{"compound": "intermetallic NbWMo6", "space_group": "No. 123", "system": "neutral molybdenum monovacancy (V_{Mo}) (site 3 of 3), 32-atom cell", "method": "HSE", "density of states within about 0.4 eV of the Fermi level [states/eV per atom]": 0.445}
{"compound": "K2VBr6", "system": "(111) film, about 12 Å thick (on the ordered crystal's own axes), with Rb for the outermost K", "method": "r²SCAN", "net moment [μB/atom]": 0.11}
{"compound": "ScAgSnS4 (scandium silver tin sulfide)", "space_group": "No. 74", "system": "neutral silver monovacancy (V_{Ag}), 28-atom cell, from the pure elements", "method": "r²SCAN+D3(BJ)-ATM", "defect formation energy [eV]": 1.49}
{"compound": "LaSm3N4", "space_group": "Pm-3m", "method": "GGA-PBEsol", "calculated band gap [eV]": 0.00}
{"compound": "A15 IrMo3", "system": "substitutional palladium impurity at the iridium site (Pd_{Ir}), 1 in 8", "method": "optB86b-vdW", "density of states within about 0.4 eV of the Fermi level [states/eV per atom]": 1.099}
{"compound": "Li4CuBr5 (lithium copper bromide)", "space_group": "No. 160", "system": "substitutional chlorine impurity at the bromine site (Cl_{Br}) (site 3 of 5), 1 in 15", "method": "HSE", "remark": "doubtful: it includes the strain energy of another functional's geometry", "substitution energy [eV]": -0.17}
{"compound": "intermetallic SrCa2Zn2", "space_group": "No. 65", "method": "HSE", "remark": "doubtful: it includes the strain energy of another functional's geometry", "energy of formation [eV/atom]": -0.16}
{"compound": "intermetallic La2Pt4NiGa3", "space_group": "No. 115", "system": "neutral gallium monovacancy (V_{Ga}) (5-fold site), 30-atom cell, from the pure elements", "method": "r²SCAN", "defect formation energy [eV]": 2.09}
{"compound": "intermetallic ZrAuIn", "space_group": "No. 186", "system": "substitutional tungsten impurity at the zirconium site (W_{Zr}), 1 in 12", "method": "HSE12s", "density of states within about 0.4 eV of the Fermi level [states/eV per atom]": 0.303}
{"compound": "AgSeO3", "space_group": "P-1", "system": "sheet, 1 layer", "method": "r²SCAN+D3(BJ)", "energy of formation [eV/atom]": -0.41}
{"compound": "LiCu3Cl4", "space_group": "I-42m", "method": "GGA-PBEsol", "mean electron mass [m_e]": 0.31}
{"compound": "BeAg2SnS4 (beryllium silver tin sulfide)", "space_group": "No. 121", "system": "(1 0 0)-oriented surface, 5.2 Å film", "method": "r²SCAN+SOC", "remark": "doubtful: it includes the strain energy of another functional's geometry", "surface energy [J/m2]": 0.69}
{"compound": "NiTa2Se6 (nickel tantalum selenide)", "space_group": "No. 12", "system": "nanosheet, 1 layer", "method": "rVV10", "density of states within about 0.2 eV of the Fermi level [states/eV per atom]": 0.201}
{"compound": "intermetallic RhCo7", "space_group": "No. 187", "system": "substitutional iridium impurity at the cobalt site (Ir_{Co}) (site 1 of 3), 1 in 21", "method": "PBEsol+DMFT", "largest lasting moment of a d shell in the paramagnet [μB]": 0.826, "largest instantaneous moment of a d shell [μB]": 1.636}
{"compound": "intermetallic HfTi5In6", "space_group": "No. 71", "method": "MVS", "density of states within about 0.4 eV of the Fermi level [states/eV per atom]": 0.789}
{"compound": "ordered Ta0.75Nb0.25Ru", "space_group": "No. 123", "system": "substitutional nickel impurity at the ruthenium site (Ni_{Ru}) (site 1 of 4), 12.5% Ni", "method": "WC", "density of states within about 0.4 eV of the Fermi level [states/eV per atom]": 0.872}
{"compound": "rhombohedral cadmium metastannate", "system": "substitutional hydrogen impurity at the oxygen site (H_{O}), 1 in 24", "method": "HSE", "remark": "doubtful: it includes the strain energy of another functional's geometry", "substitution energy [eV]": 4.20}
{"compound": "Se5S3", "space_group": "No. 1", "method": "TASK", "remark": "doubtful", "hole mass (harmonic mean over directions) [m_e]": 0.332}
{"compound": "Pd3B (palladium boride)", "space_group": "No. 62", "system": "substitutional gold impurity at the palladium site (Au_{Pd}) (14-fold site), 1 in 24", "method": "r²SCAN", "density of states within about 0.4 eV of the Fermi level [states/eV per atom]": 0.352}
{"compound": "ScAu3O6", "space_group": "P-1", "system": "Pb substituting for Au (site 2 of 3), 4.76% Pb", "method": "HSE", "calculated gap between filled and empty levels [eV]": 1.192, "net spin moment of the cell [μB]": 1, "largest spin moment on one atom [μB]": 0.153}
{"compound": "intermetallic Ba2LaPd4Sn3", "space_group": "No. 21", "system": "substitutional cesium impurity at the barium site (Cs_{Ba}), 1 in 6", "method": "HSE", "density of states within about 0.4 eV of the Fermi level [states/eV per atom]": 0.470}
{"compound": "FeNi6Ge", "space_group": "P4/mmm", "system": "neutral Ge vacancy, 32-atom cell", "method": "LDA", "density of states within about 0.4 eV of the Fermi level [states/eV per atom]": 0.886, "spin polarisation near the Fermi level [%]": -41.01, "net spin moment of the cell [μB]": 23.19, "largest spin moment on one atom [μB]": 3.025}
{"compound": "Ca2Au3Bi", "space_group": "P6/mmm", "system": "Ti substituting for Ca (next to 12 Au and 2 Ca), 1 in 12", "method": "LDA", "spin polarisation near the Fermi level [%]": 4.18, "largest spin moment on one atom [μB]": 0.380}
{"compound": "AlGa4PSb4(1 0 0)", "space_group": "No. 44", "system": "8.5 Å film", "method": "optPBE-vdW", "ionization energy [eV]": 4.73}